First-principles data

At the LAK on r2SCAN geometries level, a Zn atom (neighbours O at 1.88, 1.91, 1.98 and 2.22 Å; nearest metal Zn at 2.93 Å; 3.91 Å from the defect) at interstitial H (charge +1; as a hydroxyl; nearest metals Zn at 2.5 Å, Ga at 2.5 Å, In at 2.6 Å, Zn at 2.6 Å and In at 2.9 Å) in amorphous form of InGaZnO4 (remark: such values missed their lab check; a learned potential made the glass; includes a lasting rearrangement of the glass) shows a quadrupole coupling C_Q of ⁶⁷Zn of 35.8 MHz and a field-gradient asymmetry η of 0.48.